Mo<sub>2</sub>S<sub>2</sub>SeTe (Cm)
functional: r²SCAN+D3(BJ)
hole mass (harmonic mean over directions): 0.889 m_e

Ca5TeSe4 (Immm)
functional: DFT-r2SCAN
hole mass (harmonic mean over directions): 0.448 m_e

Pb5SSe2Te2 (I4mm)
functional: rev-vdW-DF2
hole mass (harmonic mean over directions): 0.165 m_e

CaSn<sub>2</sub>Pb<sub>2</sub>S<sub>5</sub> (Imm2)
functional: DFT-r2SCAN
hole mass (harmonic mean over directions): 0.235 m_e